Computed values

When the reaction Hf(NMe2)4 → C8H23HfN4* + H* (by C-H scission; Hf(NMe2)4 = tetrakis(dimethylamido)hafnium) at a full inhibitor layer of pivalic acid (bound by tBuCOOH → C5H9O2* + ½ H2; 3.8 per nm²), less one molecule per cell, on bare ruthenium(0001) (A = 1.57 nm² per cell) is calculated with rev-vdW-DF2//r2SCAN+rVV10 (remark: not checked against measurements; the inhibitors move aside, over an unknown barrier), the transition-state energy (relative to the separated reactants) is -0.02 eV, the activation barrier (from the adsorbed state) is 0.82 eV, the shift of the transition-state energy by the inhibitor (inhibited less uninhibited surface, each at its best site) is 2.82 eV and the reaction energy (from the separated reactants to the adsorbed products) is -0.31 eV.